Calculated properties

One Cl atom captured by the Ti monovacancy in titanium aluminum carbide (Ti2AlC) in P63/mmc (Cl coordinated by 3 Ti, one Al displaced from its lattice site onto the Ti sublattice) was studied in r2SCAN meta-GGA (remark: not checked against measurements; the lone vacancy reconstructs, with one Al atom moved from its own site to a site of Ti), where its binding energy of interstitial chlorine to the vacancy excluding ZPE (positive for attraction) equals 3.65 eV and its ZPE-corrected binding energy of interstitial chlorine to the vacancy (positive for attraction) equals 3.67 eV.
An In atom (bonded to 6 O at 2.14 to 2.29 Å) in amorphous InGaZnO_x (In/Ga/Zn molar ratio 1/2/1) (defect-free, melt-quenched sample 7) was studied in LAK on r2SCAN geometries (remark: such values missed their lab check, which had only other elements; a learned potential made the glass), where its ¹¹⁵In NMR quadrupolar coupling parameter C_Q equals -141 MHz.
Within a collision-limit estimate on CCSD(T)//PBE0-D3(BJ), the gas-phase reaction VFCl3 → VCl3 + F (remark: not checked against measurements; the program warned about an electronic state) is found to have a log10 of the upper limit to the high-pressure-limit rate constant (s⁻¹) at 200 °C of -31.6, a log10 of the upper limit to the high-pressure-limit rate constant (s⁻¹) at 300 °C of -23.2 and a log10 of the upper limit to the high-pressure-limit rate constant (s⁻¹) at 400 °C of -17.2.
An ordered monolayer of the alcohol C4H10O (R-OH → RO* + H*, R = butyl, H* on a surface anion) on bare tetragonal SrTiO3(001), SrO-ended (Γ = 3.3 molecules nm⁻², 1/cell) was studied in rev-vdW-DF2 (remark: not checked against measurements), where its ΔE_rxn per molecule (vs uncoated surface + gas, negative if favourable) equals -1.59 eV and its monolayer formation energy per unit area from the uncoated surface and the gas (negative if favourable) equals -5.3 eV/nm².